Calculated properties

compound & space group & case & functional & result \\
\hline
KSbTe2 & R3m, no. 160 & - & DFT (PBEsol) & electron effective mass 0.14 m_e \\
Hg4SeTe3 & P-4m2, no. 115 & - & DFT (PBEsol) & incompressibility 44 GPa \\
NaSbTe2 & R3m, no. 160 & - & r2SCAN meta-GGA & electron effective mass 0.16 m_e \\
Bi3GaIn2Cd3S3 & Cm, no. 8 & fixed Cd3In2GaSb3S3 cell & DFT (PBEsol) & N(E) within ~0.4 eV of E_F 0.095 states/eV per atom \\
Zr3Ru6SnGe2 & Immm & - & DFT (PBEsol) & incompressibility 222 GPa \\
PdLaSi & I41md, no. 109 & - & r²SCAN+SOC & E_f -1.0 eV atom⁻¹ \\
Ti3HfSi2C6 & P3m1, no. 156 & biaxially strained by +0.75% in the (0001) plane & r2SCAN meta-GGA & lattice parameter a 3.311 Å; c-axis length 16.10 Å; D_calc 4.894 g/cm3; mean distance to the closest neighbouring atom 1.977 Å; d_min(Hf–first shell) 2.096 Å; d_max from Hf to its first coordination shell 2.206 Å \\
Nb3S2 & I4/mmm, no. 139 & - & r²SCAN+D3(BJ) & E_f -0.9 eV atom⁻¹ \\
RuCuAl2 & Fm-3m & - & optB88-vdW & N(E) within ~0.2 eV of E_F 0.413 states/eV per atom; mean Fermi speed 6.784 10⁵ m/s \\
ZnAu2 & Cmc21, no. 36 & - & r²SCAN+SOC & volume per atom 17 Å3/atom \\
Ge4C & C2/m, no. 12 & - & r2SCAN meta-GGA & D_calc 5.580 g/cm3; mean distance to the closest neighbouring atom 2.108 Å; lattice parameter a 19.21 Å; unit-cell edge length b 3.687 Å; c-axis length 5.277 Å; lattice parameter β (conventional cell) 105.5 degrees \\
AgMgLiTe2 & I-4m2, no. 119 & - & DFT-LDA & E_f -0.5 eV atom⁻¹ \\